First-principles data

HSE06 gives a nearest-neighbor Ti_Hf–Sr_Hf pair in baddeleyite-type hafnia (remark: the host may rearrange around Sr_Hf–Ti_Hf(+1); a lower state of Sr_Hf–Ti_Hf(+1) may be missing; the host may rearrange around Sr_Hf(+2)) a binding energy of the complex (Fermi level at the host's own trapped hole's level, > 0 is attractive) of 0.26 eV.